First-principles data

crystal & case & method & remark & length of the shortest molybdenum–oxygen bond [Å] & distance from Mo to its farthest bonded O neighbor [Å] & lower end of the Mo–Mo bond-length range [Å] & longest Mo–Mo bond length [Å] & surface–adsorbate Mo–Cl bond length [Å] \\
\hline
Mo(110)-(2×1)-O (θ = 1/2, 3-fold hollow sites) & surface Mo atom (bonded to 2 O and 10 Mo, and to Cl of the adsorbate; 1.1 Å below the adsorbate-free surface's top heavy atom; one of 2 alike) beside reacted MoCl5 (split into Cl4Mo (on Mo and O) and Cl (on Mo)), adsorbed at an areal density of 0.89/nm² & r2SCAN+rVV10 & other products may be lower & 2.03 & 2.05 & 2.64 & 3.17 & 2.92 \\